Calculated properties

formula  space group  case  functional  density of electronic states g(E) within roughly 0.2 eV on either side of the Fermi level [states/eV per atom]
CaYCu₂Ge₂(112̄0) surface  P3̄m1, #164  8.4 Å film  HSE06  0.370